First-principles data

Mg2ScZn [I4/mmm]
functional: PBEsol
remark: without LO-TO splitting
highest Γ-point phonon frequency: 259 1/cm

Pt3In8Ga [Pm-3m], Ni_Pt, 1 out of 6
functional: r²SCAN+rVV10
DOS within ~0.4 eV of E_F: 0.320 states/eV per atom